First-principles data

A (01-12) slab of YAB (YAl3(BO3)4) (R32) (O termination above YBO (out of YAlB2O2) and O, from the bulk band edges) was studied in DFT (r2SCAN), where its conduction band minimum below the vacuum level equals 1.34 eV.
Within DFT (r2SCAN), AgAuS4(102) (P2/c) (2 S termination above AgAu, from the bulk band edges) is found to have a conduction band minimum below the vacuum level of 5.20 eV.
The (0001) surface of ScTiSbO6 (P-31c) (ending in half a plane of Sc over 3 O, from the bulk band edges) was studied in DFT (r2SCAN), where its conduction band minimum below the vacuum level equals 5.42 eV.
Sr8N4S(100) (F-43m) (2 Sr termination above 2 N, from the bulk band edges) was studied in r2SCAN+rVV10, where its conduction band minimum below the vacuum level equals 1.94 eV.
orthorhombic LaLuO3(100) (2 O termination above LaO, from the bulk band edges) was studied in hybrid DFT (HSE06), where its conduction band minimum below the vacuum level equals 0.07 eV.
Within DFT (r2SCAN), LaSi2P6(010) (Cmc2_1) (3 P termination above LaP3, from the bulk band edges) is found to have a conduction band minimum below the vacuum level of 4.00 eV.
The (010) surface of LiLa2IrO6 (P21/c) (ending in O over O, from the bulk band edges) was studied in DFT (r2SCAN), where its conduction band minimum below the vacuum level equals 4.67 eV.
Within DFT (r2SCAN), SrCuV2O7(100) (Pnma) (Sr termination above 2 O, from the bulk band edges) is found to have a conduction band minimum below the vacuum level of 3.46 eV.
Within DFT (r2SCAN), the (001) surface of Ho2Zn(SO4)2(TeO3)2 (P-1) (ending in half a plane of Zn over O, from the bulk band edges) (remark: 4f levels left out) is found to have a conduction band minimum below the vacuum level of 1.93 eV.
BaNd2PtO5(001) (P4/mbm) (half a layer of O termination above Nd2O, from the bulk band edges) was studied in hybrid DFT (HSE06) (remark: 4f levels left out), where its conduction band minimum below the vacuum level equals 2.31 eV.
Be2SnSiAs4(101) (I-4) (Be termination above As and Sn, from the bulk band edges) was studied in DFT (r2SCAN), where its conduction band minimum below the vacuum level equals 4.16 eV.
AsTeS3(021) (P2_1/c) (S termination above S and As2S, from the bulk band edges) was studied in hybrid DFT (HSE06), where its conduction band minimum below the vacuum level equals 4.93 eV.
The (001) surface of Na(CH4ON2)Cl·H2O (C2) (ending in H over O, from the bulk band edges) was studied in r2SCAN+rVV10, where its conduction band minimum below the vacuum level equals 0.69 eV.
CsSbF4(201) (Pbam) (half a layer of F termination above F, from the bulk band edges) was studied in hybrid DFT (HSE06), where its conduction band minimum below the vacuum level equals 1.54 eV.
The (010) surface of TiSn7O16 (Immm) (ending in 4 O over TiSn7O8, from the bulk band edges) was studied in hybrid DFT (HSE06), where its conduction band minimum below the vacuum level equals 5.44 eV.
The (110) surface of Ti3Ni4Sb4 (I-42m) (ending in TiNi2Sb2 over Ni, from the bulk band edges) was studied in DFT (r2SCAN), where its conduction band minimum below the vacuum level equals 3.98 eV.
Mg2ScCr3S8(0001) (R-3m) (half a layer of Sc termination above Mg, from the bulk band edges) was studied in hybrid DFT (HSE06), where its conduction band minimum below the vacuum level equals 3.22 eV.
Within hybrid DFT (HSE06), MnSO3·3H2O(001) (P2_1/c) (half a layer of H termination above half a layer of H and O, from the bulk band edges) is found to have a conduction band minimum below the vacuum level of 0.04 eV.
Within hybrid DFT (HSE06), the (001) surface of Hf3SnO8 (P2) (ending in 2 O over 2 Hf, from the bulk band edges) is found to have a conduction band minimum below the vacuum level of 2.78 eV.
SrBi2Ta2O9(001) (I4/mmm) (2 O termination above Ta, from the bulk band edges) was studied in hybrid DFT (HSE06), where its conduction band minimum below the vacuum level equals 3.91 eV. In the lab, SrBi2Ta2O9 (Cmc21) shows an electron affinity of 3.4 eV (film, XPS).
BaZn2P2(101) (I4/mmm) (P termination above Zn, from the bulk band edges) was studied in DFT (r2SCAN), where its conduction band minimum below the vacuum level equals 4.46 eV.
CuInSnSe4(001) (I-4) (Sn termination above 2 Se, from the bulk band edges) was studied in r2SCAN+rVV10, where its conduction band minimum below the vacuum level equals 4.07 eV.
Within hybrid DFT (HSE06), Sr2ZnBiN(001) (P2_1/m) (Sr termination above Bi, from the bulk band edges) is found to have a conduction band minimum below the vacuum level of 1.80 eV.
DyPS4(101) (I4_1/acd) (3 S termination above Dy2S2, from the bulk band edges) was studied in DFT (r2SCAN) (remark: 4f levels left out), where its conduction band minimum below the vacuum level equals 3.69 eV.
Ca(H2PO4)2·H2O(-123) (P-1) (H termination above H (out of CaH4O5), O (out of HPO2), H2O (out of CaH4O5), O (out of PO2), PO (out of PO2), H, CaH2O4 (out of CaH4O5), HPO (out of HPO2), HPO2, CaH3O5 (out of CaH4O5) and PO2, from the bulk band edges) was studied in r2SCAN+rVV10, where its conduction band minimum below the vacuum level equals 0.97 eV.
HfTi2Pt4Sb4(001) (I-42m) (half a layer of Pt termination above Sb, from the bulk band edges) was studied in DFT (r2SCAN), where its conduction band minimum below the vacuum level equals 3.68 eV.
Within hybrid DFT (HSE06), a (10-11) slab of lithium niobite (LiNbO2) (half a layer of Li termination above Nb, from the bulk band edges) is found to have a conduction band minimum below the vacuum level of 1.33 eV.
Within DFT (r2SCAN), KDy(SO4)2·H2O(011) (P2_1/c) (H termination above 2 O (out of O2H), half a layer of K2O2H2, H (out of O2H) and O, from the bulk band edges) (remark: 4f levels left out) is found to have a conduction band minimum below the vacuum level of 0.90 eV.
Within r2SCAN+rVV10, Au3F8(10-1) (P2_1/c) (F termination above AuF2, from the bulk band edges) is found to have a conduction band minimum below the vacuum level of 6.41 eV.
Within hybrid DFT (HSE06), the (100) surface of Bi14Mo5O36 (C2) (ending in O over BiO, from the bulk band edges) is found to have a conduction band minimum below the vacuum level of 3.50 eV.
Within DFT (r2SCAN), cubic PbTiO3(210) (half a layer of PbO termination above TiO2, from the bulk band edges) is found to have a conduction band minimum below the vacuum level of 3.58 eV.
Within r2SCAN+rVV10, the (100) surface of YAgSn2Se4 (P2/m) (ending in half a plane of YSn over 2 Se, from the bulk band edges) is found to have a conduction band minimum below the vacuum level of 3.49 eV.